DFT results

With r²SCAN+rVV10, we obtain for an isolated Pd adatom at the B-type step (triangular microfacet) on Hf(0001) (remark: this method missed its lab check on barriers; the slab's magnetism may be an artefact) a hopping barrier on the upper terrace of 0.221 eV, a hopping barrier along the step's foot of 0.159 eV, a barrier for descending the step by a hop, from its upper edge of 1.413 eV, a Ehrlich-Schwoebel barrier by a hop (descent saddle less terrace saddle) of 1.110 eV, a barrier for descending the step by exchange, from its upper edge of 0.765 eV and a Ehrlich-Schwoebel barrier by exchange (descent saddle less terrace saddle) of 0.462 eV.